m-ZrO2(-111) fluorinated to 18.0 F per nm², reaction Zr* + THF(g) → Zr(THF)* at a top Zr atom (originally bonded to 6 F; already out on the surface, 6.4 Å from its lattice site), with surface reconstruction, 1.33 nm² surface cell; r2SCAN+rVV10 (remark: not checked against measurements; includes a rearrangement of the surface; the surface has many rebuilt forms, and lower ones may exist; the surface is metastable, as it has a lower form); ligand uptake energy (negative = exothermic) -1.59 eV